{"formula": "Si", "sg": "Fd-3m", "case": "C on Si's site at the 90° Shockley partial, Burgers vector 1/6⟨112⟩, line along ⟨110⟩, glide plane (111), core structure: glide set, with the single-period reconstruction, one defect per 15.4 Å of line", "xc": "r²SCAN", "shortest interatomic distance from C in the bulk crystal (charge state 0) [Å]": 2.01, "Lowdin charge of C, bulk defect in charge state 0 [e]": -0.77, "V_rel in bulk (charge state 0) [Å³]": -25.1}
{"formula": "GaAs", "sg": "#216", "case": "substitutional C on the As site at the As-core 30° Shockley partial, Burgers vector 1/6⟨112⟩, line along ⟨110⟩, glide plane (111), core structure: glide set, with its core atoms paired along the line, one defect per 16.0 Å of line", "xc": "r²SCAN", "shortest interatomic distance from C in the bulk crystal (charge state -1) [Å]": 2.04, "Lowdin charge of C, bulk defect in charge state -1 [e]": -0.75}